Crystal & System & Method & Remark & Hydrogen interstitial migration energy in the [2$\bar{1}$$\bar{1}$0] direction [eV] & Hydrogen interstitial migration energy in the [01$\bar{1}$0] direction [eV] \\
\hline
H diffusion along the coincidence interface of Ru(0001) with N-terminated wurtzite AlN(000-1) & commensurate 4:3 interface supercell, rotated 30°, AlN strained 0.5%/0.5% & RPBE & the same calculation in r2SCAN missed its lab check; an idealized interface & 0.49 & 0.49 \\